formula & symmetry & case & theory & remark & result \\
\hline
Si$_{0.5}$Ge$_{0.5}$(100)-2×1 with one F saturating the dangling bond of each dimer atom & - & etch step F2(g) → F (on a further Ge and a further Ge) + F (on the site's own Ge), with the surface's Ge-Ge and Ge-F parted, and Ge-F formed (the first reaction of F2 near the Ge-Ge back bond of (*Ge)(*Si)GeF2; once the site has reacted with 1 F2), at a site with one Ge that starts bonded to F at 1.72, F at 1.78, Si at 2.40 and Ge at 2.43 Å, 1.22 nm² cell & r²SCAN+rVV10 & one random arrangement of the alloy & shift in the cell's outward dipole moment in the adsorbed-product state, referenced to the surface before the step -0.15 e Å \\
Fe & Im$\bar{3}$m, no. 229 & B at an interstitial site, ferromagnetic, most stable site, B next to 6 Fe, B taken from B2H6 with release of H2 & RPBE & this method missed its lab check on heats of solution & solution energy without ZPE correction 0.86 eV; ZPE-corrected solution energy 0.55 eV \\
bare InAs(110) & - & etch step Br2(g) → Br (on 1 As) + Br (on 1 In) (Br2 breaking its Br-Br bond), 1.57 nm² cell & transition-state theory on RPBE//r²SCAN+rVV10 & not checked against measurements; a barrierless path may exist; the saddle may be that of another motion & log10 of the elementary-step rate constant in s⁻¹ from the adsorbed state at T = 25 °C 8.9; log10 of the elementary-step rate constant in s⁻¹ from the adsorbed state at T = 250 °C 10.4; log10 of the elementary-step rate constant in s⁻¹ from the adsorbed state at T = 600 °C 11.2 \\
zinc blende GaAs & F$\bar{4}$3m, no. 216 & pair made of antisite As on the Ga sublattice and a Sn-on-Ga substitution, charge 0, spin 1/2, about Cs symmetry, nucleus: As with 2 Ga at 2.45 Å and 1 Sn at 2.57 Å, 3.24 Å from the atom with the most spin & r²SCAN on HSE06 geometries & the isotropic part lacks core polarization; in a test radical the isotropic part was over 25% off the all-electron value & A$_{iso}$(⁷⁵As) 121 MHz; axial hyperfine interaction parameter b for ⁷⁵As (where A∥ = a + 2b) 2.76 MHz \\
clean monoclinic HfO$_2$(001) surface & - & O atom (bonded to H and C, and to Hf of the surface; donating an H bond to O) of intact adsorbed HCOOH, coverage 0.95 per nm² & r²SCAN+rVV10 & the surface is metastable, as it has a lower form; at best metastable, as a reacted form is lower; a bond of the surface opens & O–H bond length 0.98 angstrom; O–C bond length 1.47 angstrom; oxygen–hafnium bond distance to the surface 2.28 angstrom; length of the hydrogen bond donated to oxygen, measured between H and the acceptor 2.18 angstrom; Δz above the uppermost heavy atom of the adsorbate-free surface 0.7 angstrom \\
an O vacancy with added N near the interface of amorphous HfO2 on amorphous SiO2 (model 2) & - & 0.3 Å into the amorphous HfO2 from interface 1 & HISS & one site in one model; a metastable level in HSE06; the same calculation in HSE06 missed its lab check & thermodynamic transition level ε(+2/+1) relative to the valence band maximum of amorphous HfO$_2$ 1.67 eV \\
the gas-phase abstraction GeCl2 + SiCl3 → GeCl + SiCl4 & - & - & ωB97X-D3(BJ) & - & r(Ge–Cl) of the reacting bond in the first reactant 2.17 angstrom; BO_Mayer(Ge–Cl) of the reacting bond in reactant 1 1.10; Hirshfeld partial charge on the Ge atom of the first reactant 0.37 e \\
4H-SiC & - & pair made of a Be-on-Si substitution and a Ti-on-Si substitution, on the hexagonal site of Si and the quasi-cubic site of Si, net spin 1 μB at charge -1 and 0 μB at charge -2 & HSE06 + one-dimensional multiphonon theory & the carrier changes its orbital on the way; such values missed their lab check badly, and real capture can be far faster & direct multiphonon-emission cross section for conduction-band electron capture at 300 K, q = -1 1.9e-22 cm²; direct multiphonon-emission cross section for conduction-band electron capture at 150 K, q = -1 1.7e-23 cm²; direct multiphonon-emission cross section for conduction-band electron capture at 450 K, q = -1 1.4e-21 cm²; nonradiative electron capture coefficient at 300 K, direct multiphonon emission, for a center initially in charge state -1 3.7e-15 cm³/s; E$_σ$ for electron capture near 300 K, initial charge state q = -1 0.12 eV \\
(Ga, V) co-doped monoclinic ZrO$_2$ (P21/c) with 9.38% Ga and 9.38% V on the cation sites & - & stress-free, one quasi-random Zr26Ga3V3O64 cell & HSE06 on r²SCAN+rVV10 geometries & not checked against measurements; the polar phase is strongly distorted & highest occupied state relative to that of the ferroelectric Pca2_1 phase (anion alignment) 0.10 eV; lowest unoccupied level relative to that of the polar Pca21 phase, aligned at the anions 0.27 eV \\
H in place of one Co atom 3.0 Å below the Co/Si-terminated CoSi(100) surface & - & H sits at the side of the vacancy, whose formation is included & rev-vdW-DF2 & this method missed its lab check on pure metals; the clean slab may be magnetic & energy to substitute H for Co, with H from ½ H$_2$(g) and Co returned to ferromagnetic Co(s) 1.69 eV \\
GaP & F$\bar{4}$3m, no. 216 & Ga primary knock-on atom (PKA), bonded to 4 P, 144-atom cell at 0 K, kicked along [0.34 0.92 -1], 49° from pointing at a bonded neighbour, on a line that passes 1.0 Å from the Ga atom 3.7 Å ahead & r²SCAN molecular dynamics & - & highest kinetic energy reached by any atom except the primary knock-on atom after a recoil of 6.91 eV 1.5 eV; highest kinetic energy reached by any atom except the primary knock-on atom after a recoil of 8.29 eV 1.9 eV; highest kinetic energy reached by any atom except the primary knock-on atom after a recoil of 9.95 eV 2.3 eV; highest kinetic energy reached by any atom except the primary knock-on atom after a recoil of 10.9 eV 2.7 eV; highest kinetic energy reached by any atom except the primary knock-on atom after a recoil of 11.9 eV 0.9 eV \\
[Pd(SO$_4$)(OH)(H$_2$O)$_2$]⁻ dissolved in water & - & square planar, singlet, ligand bound by 1 sulfuryl O; ligand, in any protonation state: sulfate & ωB97M-V/SMD//B3LYP-D4 with 12 explicit outer waters & - & sum of IAO charges on the outer-shell water molecules -0.20 e \\
solid Rh(C6H8)(C5H4Me) (C6H8 has SMILES C1=CCCC=C1) & - & molecular crystal, space group P21/c, 4 formula units per primitive cell, hypothetical packing copied from the Ir analogue & PBE0-D4//rev-vdW-DF2 & the same calculation in rev-vdW-DF2 missed its lab check on differences between like compounds & enthalpy change on sublimation at 298 K 86.5 kJ mol⁻¹ \\
alpha-quartz SiO$_2$ & P3$_2$21, no. 154 & pair made of a Sn-on-Si substitution and a vacancy on the Si sublattice, net spin 1 μB at charge -1 and 0 μB at charge -2, in a metastable form at charge -2 & HISS & the same atoms are lower as another defect; it has rearranged away from the named sites; such values missed their lab check & E(q = -1, R$_{eq}$ of q = -2) − E(q = -1, R$_{eq}$ of q = -1) 1.79 eV; E(q = -2, R$_{eq}$ of q = -1) − E(q = -2, R$_{eq}$ of q = -2) 1.78 eV \\
Ni substituting for one Si atom at a depth of 3.8 Å in Co/Si-terminated CoSi$_2$(110) & - & - & rev-vdW-DF2 & this method missed its lab check on pure metals & E$_{sub}$ (Ni replacing Si, vs. solid Si and FM solid Ni) 0.95 eV \\
diamond-cubic Ge & Fd-3m & C on Ge's site next to Ga on Ge's site, at the measured lattice, charge -1, C3v symmetry, local vibrational mode: the highest of 2, 2-fold degenerate & DFT (r2SCAN) & - & harmonic vibrational frequency 522 cm^-1; ω$_{harm}$ (64-site cell, 1 k-point) 535 cm^-1; harmonic wavenumber ν̃ with the defect's carbon-12 atom replaced by carbon-13 502 cm^-1 \\
cubic ZnSe & - & pair made of a vacancy on the Se sublattice and a vacancy on the Se sublattice, in its lowest form at each charge & hybrid DFT (HSE06) & energies and stresses disagree on it; not checked against measurements & pressure dependence of the (+2/0) level above E$_V$, d(E$_T$ − E$_V$)/dP -90 meV/GPa; rate of change with pressure of E$_C$ − E$_T$ for the (+2/0) level 162 meV/GPa \\
a single Co adatom on two layers of pseudomorphic Cu on Rh(111) & - & - & transition-state theory on PBEsol & not checked against measurements; the added element's arrangement is assumed; the prefactor is assumed, and may be tenfold off & adatom-surface atom exchange rate per path at 25 °C 1.3e+07 s⁻¹; adatom-surface atom exchange rate per path at 100 °C 1.5e+08 s⁻¹; adatom-surface atom exchange rate per path at 250 °C 2.6e+09 s⁻¹; adatom-surface atom exchange rate per path at 400 °C 1.2e+10 s⁻¹ \\
acetylacetone (enol) adsorbed on amorphous Ta2O5 with 4.7 OH per nm² & - & coverage 0.79 per nm², intact & RPBE-D3//r²SCAN+rVV10 & not checked against measurements; one small patch, and a learned potential made the glass; the surface is metastable, as it has a lower form & adsorption energy E$_{ads}$ (negative = exothermic) -1.25 eV \\
wurtzite GaN & - & W-on-Ga substitution, charge +2, spin 1/2, about Cs symmetry, nucleus: Ga with 4 N at 1.93 to 2.03 Å, 3.28 Å from the atom with the most spin & DD-PBE0 on HSE06 geometries & - & C$_Q$(⁶⁹Ga) 23.8 MHz; spin-up minus spin-down electron count in the atom's Voronoi cell 0.016 electrons \\
interstitial O in amorphous In-Ga oxide (In:Ga = 1:1) & - & at a site where it rests at charge 0 as a peroxide ion, with O bonded to In at 2.17 Å, In at 2.19 Å, and O bonded to Ga at 1.96 Å, Ga at 2.20 Å, In at 2.29 Å, Fermi level at the conduction band minimum, against ½O2 & hybrid DFT (HSE06) & a learned potential made the glass; not checked against measurements, and a related check on crystals missed; one site in one model; includes a lasting rearrangement of the glass & defect formation energy, q = -2 -0.91 eV \\
non-crystalline In–Ga–Zn oxide with [In]:[Ga]:[Zn] = 5:1:6 & - & O atom (bonded to 1 Ga and 3 Zn at 1.86 to 2.11 Å), defect-free, quenched sample 7 & r²SCAN with semicore states & such values missed their lab check; a learned potential made the glass & oxygen-17 quadrupolar coupling C_Q -2.51 MHz \\
unfunctionalized AlN(10$\bar{1}$0) & - & ordered monolayer of the thiol C11H25NS (R-SH → RS* + H*, R = 11-aminoundecyl, H* on a surface anion), 2.59 molecules per nm², 2 per cell & rev-vdW-DF2 & - & no. of gauche bonds in tails 0 per cell; average number of bonds to the surface 2 per molecule; average S–Al bond length (molecule–surface) 2.49 angstrom \\
adjacent substitutional zirconium (on the molybdenum site) and oxygen (on the sulfur site) in free-standing monolayer 2H-MoS$_2$ & - & - & r²SCAN+rVV10 + spin-orbit coupling & such values missed their lab check & charge-state transition level (1−/2−) referenced to the VBM 1.75 eV; charge-state transition level (1−/2−) under the CBM -0.02 eV; (-1/-2) transition level referenced to vacuum -4.37 eV \\